Computed values

K$_{2}$MnBr$_{2}$F$_{2}$ in I4/mmm / r²SCAN+U / atomic volume: 22.3 Å^3/atom
IrPd2Pt9 in P4/mmm / r²SCAN / atomic volume: 15.1 Å^3/atom
CoIrZnAl in F-43m / r²SCAN / atomic volume: 12.8 Å^3/atom
AcPtGeO$_{6}$ in P312 / r²SCAN / atomic volume: 13.7 Å^3/atom